diamond cubic silicon [Fd$\bar{3}$m, cubic], S-vacancy complex, charge -1, spin 1/2, about Cs symmetry, nucleus: Si with 3 Si at 2.36 to 2.43 Å, with the most spin, mean of 2 alike; r2SCAN on HSE06 geometries (remark: sensitive to the k-mesh; rough, as it's sensitive to the k-mesh; the isotropic part lacks core polarization); A$_{iso}$(²⁹Si) -505 MHz; silicon-29 dipolar hyperfine coupling constant (A∥ − A$_{iso}$)/2 -19.5 MHz